crystal; case; functional; remark; apparent activation energy relative to the gas-phase reactant [eV]
decomposition of adsorbed RhCl(CO)2 to adsorbed RhCl(CO) and adsorbed CO on Rh(211) with 11.2 preadsorbed H atoms per nm²; cell cross-section 1.07 nm^2; rev-vdW-DF2; "this method missed its lab check on clean surfaces' barriers; the barrier may be too high, as the path starts above the reactants' lowest state; any barrier to entering the layer is left out"; -3.49